Simulation summary

Task: estimate the PBEsol on HSE06 geometries result for F on O's site next to a vacancy of O in ZrSiO4 (space group I41/amd) (charge -2, spin 1/2, about Cs symmetry, nucleus: O with 1 Si at 1.63 Å and 2 Zr at 2.06 to 2.34 Å, 2.34 Å from the atom with the most spin, mean of 2 alike).
Answer: ¹⁷O isotropic hyperfine coupling constant -0.71 MHz, ¹⁷O anisotropic hfi parameter (A∥ − a)/2 -2.18 MHz, ¹⁷O CQ -2.99 MHz and Voronoi spin population of the atom 0.019 electrons

Q: What does rev-vdW-DF2 give for the transition state for diffusion of O into the Mo/Si-terminated tetragonal MoSi2(110) surface (most weakly bound O adatom at a coverage of 9.3 atoms/nm² (5 per cell), the rest remaining adsorbed, between its most stable surface site and its most stable subsurface site within 2.15 Å of the surface) (remark: a whole plane shifted sideways, so it may depend on the slab's size; the highest saddle may be that of a move along the surface; the saddle leads to a state with a displaced host atom; the saddle leads to a state with another adatom moved)?
A: The height of O relative to the top atomic plane of the clean surface is 1.17 Å, the O–Si NN distance is 1.68 Å, the O–Mo NN distance is 2.00 Å, the distance from O to its nearest O neighbor in the adlayer is 2.60 Å and the net Bader charge of O is -1.37 e.

Task: estimate the rev-vdW-DF2 result for an ordered monolayer of the carboxylic acid C8H8O2 (R-COOH → RCOO* + ½ H2, R = benzyl) on bare TiN(100) (3.2 molecules per nm², 2 per cell).
Answer: mean number of surface anchoring bonds 2 per molecule and mean bonding distance between oxygen in the molecule and titanium in the surface 2.08 Å

Task: estimate the B3LYP-D4/C-PCM result for the second transition state in the aqueous cleavage of the In-As bond of InCl2(H2O)-AsH2 (a cluster model of InAs) by H3PO4 (3 further explicit waters, etchant at 1 mol/L, a path on which the metal first binds the new group; at this point: 2 H transfers).
Answer: length of the In–As bond to the leaving group 2.638 Å and abs(ν_imag) 1130 cm-1

Q: What does r²SCAN-D4/SMD//B3LYP-D4 give for the aqueous cleavage of the Si-Si bond of SiHF2-SiH3 (a cluster model of silicon) by F⁻ with NH4⁺ (3 further explicit waters, etchant at 1 mol/L, its parts already together, associative path) (remark: this method missed its lab check; in ωB97M-V/SMD it lies below a neighboring minimum, so is no barrier from that side)?
A: The free energy of the third transition state (2 hydrogen transfers) relative to the isolated reactants at 25 °C is 19.4 kJ mol⁻¹.

Q: What does LAK + Landauer transport give for the Σ3 (111) symmetric tilt grain boundary about the [1-10] axis in CsCl-type RuAl, with W substituting for Al (3.24 solute atoms/nm²) (remark: the same calculation in r2SCAN missed its lab check on pure metals' clean boundaries; the solute hardly binds there; the solute's site lies off the boundary plane; the functionals differ widely on the added resistance; may not be converged)?
A: The RA_doped − RA_clean is 0.11 fΩ m², the area-normalized resistance is 1.64 fΩ m², the mean electron reflection probability is 69.5 % and the ballistic Landauer conductance per unit area is 0.4240 ×10¹⁵ S/m².

Q: What does RPBE//rev-vdW-DF2 give for the reaction Si3H8* → SiH3SiH2* + SiH3* on Si-terminated IrSi(011) (axes b < a < c) precovered with 4.4 PF3 per nm² (A = 1.57 nm²) (remark: further bonds break past the saddle; the reactant is unbound in this method, so this means little)?
A: The ETS − EIS, with the adsorbed reactant as initial state is 3.09 eV.

Task: estimate the PBEsol ΔSCF on HSE06 geometries result for a Ga atom (bonded to 3 N at 1.95 to 1.97 Å; 1.9 Å from the defect's centre; 3.5 Å into the Al0.25Ga0.75N from the interface at the Ga face (0001) of Al0.25Ga0.75N) at an N vacancy (charge +1; 4.0 Å into the Al0.25Ga0.75N from the interface at the Ga face (0001) of Al0.25Ga0.75N) in a stack of Al2O3/Al0.25Ga0.75N(0001) interface (remark: atoms' shifts narrowly missed their lab check; one small model of the interface; the glass has partly ordered).
Answer: Ga 2p core-level shift relative to the mean binding energy inside defect-free Al0.25Ga0.75N 0.49 eV, Ga 2p binding energy shift due to initial-state effects, relative to the line averaged over the Al0.25Ga0.75N interior before the defect is introduced 0.87 eV and core-hole relaxation part of the Ga 2p chemical shift with respect to the mean line inside the defect-free Al0.25Ga0.75N -0.38 eV

Task: estimate the HSE06 result for a Ni substitutional in cubic diamond (carbon) (charge -2, spin 1, about C3v symmetry, nucleus: C with 3 C at 1.48 to 1.50 Å and 1 Ni at 1.78 Å, 1.78 Å from the atom with the most spin, mean of 3 alike).
Answer: ¹³C hyperfine tensor eigenvalue with the smallest absolute value 1.84 MHz, ¹³C hyperfine tensor eigenvalue with the second-largest absolute value 2.56 MHz, largest-magnitude principal value of the ¹³C hyperfine tensor 32.5 MHz and core-polarization correction to the ¹³C Fermi-contact hyperfine coupling -11.0 MHz

Q: What does HISS give for a V_N–F pair near the HfO2/GaN(0001) heterointerface (1.5 Å inside GaN from interface 1, HfO2/GaN on the (0001) Ga face) (remark: one site in one model; shallow levels aren't counted; includes a wider rearrangement of the stack; its depth differs with its charge)?
A: The energetically favoured charge state with EF at the top of the GaN valence band is 2 e and the equilibrium charge state with EF at the conduction band edge of GaN is 0.00 e.

Q: What does ωB97M-V//ωB97X-D3(BJ) give for the gas-phase protolysis Pt(CH3)2CpCl + HCl → Pt(CH3)CpCl2 + CH4?
A: The Eckart tunneling correction factor for the highest transition state at 100 °C is 1.2, the Eckart tunneling correction factor for the highest transition state at 200 °C is 1.1, the Eckart tunneling correction factor for the highest transition state at 300 °C is 1.1 and the Eckart tunneling correction factor for the highest transition state at 400 °C is 1.

Q: What does LAK on r²SCAN geometries give for an O atom (bonded to 4 In; 2.71 Å from the defect) at an O vacancy (charge +2; the missing O was bonded to 4 In; nearest metals In at 2.2 Å, In at 2.5 Å, In at 2.5 Å, In at 2.6 Å and In at 3.1 Å) in amorphous oxide with a metal composition of In:Ga:Zn = 4:1:1 (remark: such values missed their lab check; a learned potential made the glass)?
A: The ¹⁷O quadrupolar coupling constant C_Q is 2.93 MHz.